Calculated properties

Y2LuScS6 (C2/m) by AM05 (remark: doubtful: it includes the strain energy of another functional's geometry) => alloy formation enthalpy from the Cmcm parent compounds YLuS₃ and YScS₃ 1.648 meV per atom